surface reaction Ru(PF2)(PF3)_ads → Ru(PF2)_ads + PF3_ads over Ru(0001) by RPBE//rev-vdW-DF2 (remark: this method puts whole depositions too far uphill) → reaction energy (each species adsorbed separately) -0.06 eV
otherwise H-covered 4H-SiC(0001) with bilayer steps, reaction Cl* + H* → HCl(g) (recombinative desorption) at an atom of a step's edge and a top atom bonded to it (C-Cl and Si-H), 2.62 nm² cell by r²SCAN+rVV10 (remark: not checked against measurements; other bonds change too; the surface rearranged as it relaxed) → reaction energy (to the separated products) 1.83 eV
amorphous Si3N4 with 4.3 NH2 and 4.3 NH per nm², reaction N-H* + AlMe2(OiPr) → N-AlMe2* + iPrOH (AlMe2(OiPr) = isopropoxodimethylaluminium), 1.16 nm² cell by rev-vdW-DF2//r²SCAN+rVV10 (remark: not checked against measurements; its edge-sharing tetrahedra may be unusually reactive; one patch of a glass that a learned potential made; the slab has a lower form) → reaction energy (from the separated reactants to the adsorbed products) -1.45 eV, reaction energy (from the separated reactants to the separated products) -0.60 eV, desorption energy of the gaseous product 0.84 eV
Mo(110): cyclo[C(CH3)CH2CH2CH2CHCH]* → cyclo[C(CH3)CH2CH2CHCHCH]* + H* by optB88-vdW//rev-vdW-DF2 (remark: not checked against measurements) → reaction energy (each species adsorbed separately) -0.56 eV